Simulation summary

NiPt(11-20) surface in R-3m, No. 166, thickness t = 6.7 Å
functional: DFT-PBEsol
remark: doubtful: it includes the strain energy of another functional's geometry
surface energy: 2.71 J/m^2